DFT-PBEsol gives P_O in tetragonal WPbO4 (1 in 16) a total spin magnetic moment of the cell of 1 Bohr magnetons and a largest local magnetic moment (spin contribution) of 0.276 Bohr magnetons.
DFT-PBE gives In_Mg in Mg2SrAs2 (space group P-3m1, no. 164) (under -3% of biaxial strain in the (0001) plane (on the ordered crystal's own axes), 8.33% In) (remark: doubtful) a total spin magnetic moment of the cell of 0.138 Bohr magnetons and a largest local magnetic moment (spin contribution) of 0.004 Bohr magnetons.
r²SCAN+D3(BJ) gives neutral Va_Hf in PtSnHfSe6 (space group P3m1, no. 156) (36-atom cell) (remark: doubtful) a total spin magnetic moment of the cell of 0.223 Bohr magnetons and a largest local magnetic moment (spin contribution) of 0.064 Bohr magnetons.
r²SCAN+D3(BJ) gives a neutral As vacancy (site 2 of 4) in GaAl4PAs4 (space group R3m) (40-atom cell) (remark: doubtful) a total spin magnetic moment of the cell of 0.333 Bohr magnetons and a largest local magnetic moment (spin contribution) of 0.048 Bohr magnetons.
PW91 gives Pt_Cr in CrNaSe2 (space group R-3m, no. 166) (25% Pt) (remark: doubtful: the moment doesn't fit the electron count, so bands are partly filled on this k-mesh) a total spin magnetic moment of the cell of 8.401 Bohr magnetons and a largest local magnetic moment (spin contribution) of 2.803 Bohr magnetons.
DFT-PBEsol predicts that Zn substituting for Ga in NaGaSi2O6 (space group C2/c) (1 in 4) has a total spin magnetic moment of the cell of 1 Bohr magnetons and a largest local magnetic moment (spin contribution) of 0.137 Bohr magnetons.
PBE+D3(BJ) gives C_N (site 2 of 2) in beta-Si3N4 (12.5% C) a total spin magnetic moment of the cell of 1 Bohr magnetons and a largest local magnetic moment (spin contribution) of 0.223 Bohr magnetons.
DFT-PBE predicts that In_Ge (site 1 of 3) in ordered Ge1.5Si1.5N4 (space group Cc, no. 9) (1 in 6) (remark: doubtful) has a total spin magnetic moment of the cell of 0.500 Bohr magnetons and a largest local magnetic moment (spin contribution) of 0.131 Bohr magnetons.